[harmonic transition-state theory on RPBE//rev-vdW-DF2] surface reaction Al(CH3CH(CH3)O)(C2H5)2(ads) → Al(C2H5)2(ads) + CH3CH(CH3)O(ads) on the Al termination of Al3Ti(110) (remark: only an estimate, as no saddle converged; a reactant or product has no intact minimum): base-10 logarithm of the per-site reverse rate constant in s⁻¹ at 300 °C and unit coverages = 6.0